MgBi2HfO6 (R3), +4.5% shear strain between [11-20] and [0001] by DFT (r2SCAN) → strain-induced change in total energy 3.004 meV atom⁻¹, τ 1.557 GPa
Ta5Pd (Cmmm) by PET-OMAD-S (machine-learned potential) → volume per atom 17 Å³/atom
CsRbAu2I2F4 (Cm) by DFT-PBEsol → volume per atom 30 Å³/atom
NiAuBi2 (P-3m1), on the lattice of NiAuSn2 by DFT (r2SCAN) (remark: doubtful: differences from other cells or methods may come from unequal k-meshes, smearings or other settings) → lowest ω_opt(Γ) (< 0 if imaginary) 106.1 1/cm
Ba6SiGeO2 (Imm2), at 2 GPa by DFT (r2SCAN) → lowest ω_opt(Γ) (< 0 if imaginary) 11.55 1/cm
hexagonal BaBr2 (P-62m), -1.5% uniaxial strain along [1-100] by DFT (r2SCAN) → lowest ω_opt(Γ) (< 0 if imaginary) 37.40 1/cm, average high-frequency dielectric constant 3.462, direction-averaged n(0) 1.861; vs lab value: unstrained BaBr2 (Pnma): refractive index = 1.75 (at 589 nm, 298 K)
A15 V3Ir, -1.5% uniaxial strain along [001] by SevenNet-0 (machine-learned potential) (remark: without LO-TO splitting) → top zone-centre optical mode 189 1/cm
Rb2AlH5 (P4/mmm), on the lattice of Cs2AlH5 by HSE12 → computed Eg 3.3 eV
Mg2AuZn3 (R-3m) by BLYP → lowest ω_opt(Γ) (< 0 if imaginary) 45.70 1/cm
LuScTi4Co6 (I4/mmm), at 5 GPa by DFT (r2SCAN) (remark: without LO-TO splitting) → top zone-centre optical mode 333 1/cm
SrThBr6 (R-3), on the lattice of SrThCl6 by DFT-PBEsol (remark: without LO-TO splitting) → top zone-centre optical mode 197 1/cm
SnGeSi (C2/m), -2.4% biaxial strain in the (100) plane by DFT (LDA) → volume per atom 23 Å³/atom